{"compound": "bare Cu(111)", "system": "reaction SiH3(NiPr2) → C6H16NSi* + H* (by C-H scission; SiH3(NiPr2) = (diisopropylamino)silane) at a full inhibitor layer of butanethiol (bound by BuSH → C4H9S* + ½ H2; 6.1 per nm²), less one molecule per cell,, 1.48 nm² cell, gas at 10 Pa", "method": "transition-state theory on r2SCAN+rVV10", "remark": "not checked against measurements; a by-product's leaving isn't counted; assumes that the H is carried off; other bonds change too; with estimated vibrations", "log10 of the net turnover frequency in s⁻¹ at 150 °C, neglecting competing reactions": -27.3, "log10 of the net turnover frequency in s⁻¹ at 250 °C, neglecting competing reactions": -22.3, "log10 of the net turnover frequency in s⁻¹ at 350 °C, neglecting competing reactions": -18.9}
{"compound": "clean (100) surface of TiN", "system": "reaction [C4H12NSi]* + Hf(NMe2)4 → NMe2* + [C4H12NSi]Hf(NMe2)3* (Hf(NMe2)4 = tetrakis(dimethylamido)hafnium) at a full inhibitor layer of bis(dimethylamino)dimethylsilane (bound by SiMe2(NMe2)2 → SiC4H12N* + C2H6N*; 1.1 per nm²), surface cell area 1.78 nm², p = 10 Pa", "method": "transition-state theory on optB88-vdW//r2SCAN+rVV10", "remark": "not checked against measurements; a higher saddle may lie on the way; an unconfirmed saddle; other bonds change too; the product can fall back, so it assumes a further step that takes 1 s; with estimated vibrations", "log10 of the net turnover frequency in s⁻¹ at 150 °C, neglecting competing reactions": -29.0, "log10 of the net turnover frequency in s⁻¹ at 250 °C, neglecting competing reactions": -27.4, "log10 of the net turnover frequency in s⁻¹ at 350 °C, neglecting competing reactions": -26.3}